[RPBE//r2SCAN+rVV10] (100)-oriented Si₀.₅Ge₀.₅ with a 2×1 surface whose dimer atoms each carry one F, etch step F2(g) → F (on a further Ge) + F (on the site's neighbour Si and a further Ge), with the surface's Si-Ge parted (the first reaction of F2 near the Si-Si back bond of (*Si)2SiF2; once the site has reacted with 1 F2), near the site: one Si that starts bonded to Si at 2.33, Ge at 2.39, Ge at 2.39 and Ge at 2.40 Å, 1.22 nm² cell (remark: r2SCAN+rVV10 missed its lab check on barriers; another bond may react more easily; one random arrangement of the alloy): activation barrier relative to the adsorbed reactants = 0.13 eV, energy of the transition state with respect to the infinitely separated reactants = 0.35 eV, Ea,rev = 4.40 eV, overall reaction barrier, taken as the greatest climb from any state to one after it = 0.35 eV